DFT results

At the LAK on r2SCAN geometries level, an O atom (bonded to 1 In, 1 Ga and 1 Zn; 3.31 Å from the defect) at an O vacancy (charge 0; the missing O was bonded to 2 In, 1 Ga and 1 Zn; nearest metals Ga at 1.5 Å, Zn at 2.2 Å, In at 2.3 Å, In at 2.8 Å and Ga at 3.3 Å) in amorphous InGaZnO4 (cooled at 270 K/ps) (remark: such values missed their lab check; a learned potential made the glass) shows an oxygen-17 quadrupolar coupling C_Q of 4.20 MHz.